| compound | symmetry | case | experiment | method | remark | result |
|---|---|---|---|---|---|---|
| ordered In0.5Al0.5P | R3m, no. 160 | under biaxial strain of +3% in the (11-20) plane, other dimensions fixed | - | r²SCAN | without LO-TO splitting | top optical phonon 413 cm-1 |
| lead germanide PbGe5 | P3m1, no. 156 | - | - | PBEsol | - | energy of formation 0.1 eV/atom |
| Sr2TeI2 | P-3m1, no. 164 | - | - | LDA | - | bulk modulus 20 GPa |
| K3Sc3Se2STe3 | Cm | - | - | r²SCAN | without LO-TO splitting | top optical phonon 273 cm-1 |
| Fe3Ni2 intermetallic | I4/mmm, no. 139 | - | - | SOGGA | - | volume 11 Å³/atom |
| RbLiMoO4 | I-4 | - | - | r²SCAN | - | static permittivity 5 |
| EuZn3In | I4mm | - | - | r²SCAN | without LO-TO splitting | top optical phonon 182 cm-1 |
| strontium copper ruthenium germanide SrCuRuGe2 | I-4m2, no. 119 | - | - | PBEsol | - | resistivity times mean free path, ρλ (in the basal plane) 11.69 10⁻¹⁶ Ω m²; resistivity times mean free path, ρλ (along c) 21.26 10⁻¹⁶ Ω m²; Poisson's ratio (Hill average) 0.291; longitudinal speed of sound in a polycrystal 4.364 km/s; transverse speed of sound in a polycrystal 2.370 km/s; elastic Debye temperature 298.3 K |
| Sc2SeP | P6_3/mmc, no. 194 | - | - | WC | - | energy of formation -1.7 eV/atom |
| CuAl4 | R-3m | - | - | PBEsol | - | bulk modulus 95 GPa |
| clausthalite (PbSe) | - | -1.2% uniaxial deformation along [111] | unstrained PbSe (Fm-3m): zone-centre TO phonon = 5.4 meV (far-infrared reflection) | PBEsol | without LO-TO splitting | top optical phonon 57 cm-1 |
| calcium hafnium zirconium oxide Ca3Hf2ZrO9 | Cmmm, no. 65 | - | - | HSE06 | - | computed band gap 5.2 eV |